r2SCAN+rVV10 gives a shorted capacitor of tetragonal (P4mm) PbZr0.5Ti0.5O3 (001) between Rh-ended RhAl(001) electrodes (17 cation planes thick, ending in (Zr,Ti)O2, ordered alloy, CsCl-type RhAl strained to fit the film, abrupt single-domain model, planes counted from the interface that the polarization points away from) (remark: not checked against measurements; the electrode is strained by up to 5.2%) an out-of-plane polar cation–anion displacement in cation layer 13 of 0.31 Å, an out-of-plane polar cation–anion displacement in cation layer 14 of 0.41 Å, an out-of-plane polar cation–anion displacement in cation layer 15 of 0.31 Å, an out-of-plane polar cation–anion displacement in cation layer 16 of 0.38 Å and an out-of-plane polar cation–anion displacement in cation layer 17 of 0.31 Å.

r2SCAN+rVV10 predicts that (001)-oriented tetragonal P4mm PbTiO3 sandwiched between a SrO-terminated SrRuO3(001) bottom electrode and a SrO-terminated SrMoO3(001) top electrode, electrodes shorted (17 cation planes thick, ending in TiO2, cubic perovskite SrRuO3 and cubic perovskite SrMoO3 strained to fit the film, abrupt single-domain model, polarized away from the top interface, planes counted from the interface that the polarization points away from) (remark: not checked against measurements) has an out-of-plane polar cation–anion displacement in cation layer 13 of 0.26 Å, an out-of-plane polar cation–anion displacement in cation layer 14 of 0.32 Å, an out-of-plane polar cation–anion displacement in cation layer 15 of 0.24 Å, an out-of-plane polar cation–anion displacement in cation layer 16 of 0.29 Å and an out-of-plane polar cation–anion displacement in cation layer 17 of 0.19 Å.